Compound, Symmetry, Case, Theory, Result
rhombohedral Ba2BN2I, R-3m, -, LAK, cell volume per atom 28 Å³/atom
tetragonal Ag4S3, I4_1/amd, -, HSE06 hybrid DFT, cell volume per atom 25 Å³/atom
trigonal KSrRhF6, P312, -, HISS, elastic tensor component C33 59.41 GPa; elastic tensor component C44 30.62 GPa; polycrystalline Poisson's ratio ν (Hill average) 0.328; polycrystalline longitudinal sound velocity 4.683 km/s; shear sound speed (polycrystalline) 2.368 km/s; elastic Debye temperature θ_D 310.0 K
tetragonal ordered AlAs0.8Sb0.2, I-4m2, uniaxial strain ∥ [001]: +0.5%, DFT (PBEsol), computed electronic band gap 1.0 eV